First-principles data

InGaS$_{2}$ (space group Cm), freestanding sheet, 3 layers
functional: mBEEF
remark: doubtful
electron affinity (EA): 3.65 eV

Cu$_{2}$Ga$_{4}$P$_{2}$Se$_{3}$S (space group C2)
functional: DD-RSH-CAM
computed energy band gap: 1.62 eV

Ta$_{15}$PbW$_{16}$ (space group I4mm)
functional: rVV10
mean density of states in a window of roughly ±0.4 eV centred on E$_{F}$: 0.698 states/eV per atom

Zr$_{5}$Ti$_{2}$N$_{7}$ (space group I4/mmm), Ti-site Nb, 10% Nb
functional: r2SCAN+SOC
mean density of states in a window of roughly ±0.4 eV centred on E$_{F}$: 0.389 states/eV per atom

HfSnSSe$_{3}$ (space group P3m1), S-site As (next to 3 Sn), 1 in 6
functional: r2SCAN+D3(BJ)
lattice constant a: 3.768 Å
c-axis lattice parameter: 24.31 Å
average of the 3 shortest interatomic distances from the doping site: 2.675 Å
ΔV$_{atom}$/V$_{atom}$: -0.324 %

SrPdAuSi$_{2}$ (space group I-4m2)
functional: PET-MAD-S 1.6 (machine-learned potential)
remark: without LO-TO splitting
highest phonon wavenumber at q = 0 (without LO–TO splitting): 330 cm⁻¹

TeAsCl (space group P3m1), freestanding sheet, 2 layers
functional: MS0
conduction-band effective mass: 0.21 mₑ

Sc4S (space group R-3m), (10-11) surface, 11.7 Å film
functional: hybrid DFT (HSE06)
vacuum work function: 2.74 eV

Ti$_{2}$VGe$_{2}$ (space group P4/mbm), (1 0 0) surface, 9.8 Å film
functional: BEEF-vdW
remark: doubtful
vacuum work function: 4.19 eV

Ag4Hf2S4TeSe (space group Cm)
functional: PET-OMAD-S (machine-learned potential)
transverse elastic wave velocity in the polycrystal: 1.552 km s⁻¹
Debye characteristic temperature from elastic data: 181.1 K

Hg$_{4}$ZnS$_{5}$ (space group I-4m2), (1 0 0) surface, 8.1 Å film
functional: HSE12
electron affinity (EA): 4.24 eV

FeCo$_{5}$Pd$_{2}$ (space group P3m1), (11-20) surface, 3.8 Å film
functional: DFT (PBEsol)
vacuum work function: 4.62 eV